Calculated properties

SG4 gives 33R-CSi (-1.5% (0001) biaxial strain) an energy relative to the unstrained structure of 9.095 meV per atom and an average in-plane stress (tensile positive) of -9.654 GPa.
PET-OMat-S (machine-learned potential) gives Ag2CsKS4Zr (space group No. 3) (+1.2% (010) biaxial strain) an energy relative to the unstrained structure of 1.166 meV per atom and an average in-plane stress (tensile positive) of 0.521 GPa.
GGA-PBEsol predicts that Ga2SSi (space group No. 122) (-1% uniaxial strain parallel to [100]) has an energy relative to the unstrained structure of 0.415 meV per atom and a σ_uniaxial (tensile > 0) of -0.616 GPa.
PET-OMat-S (machine-learned potential) predicts that AsCdSbSr2 (space group No. 36) (+1% (010) biaxial strain) has an energy relative to the unstrained structure of 1.472 meV per atom and an average in-plane stress (tensile positive) of 0.708 GPa.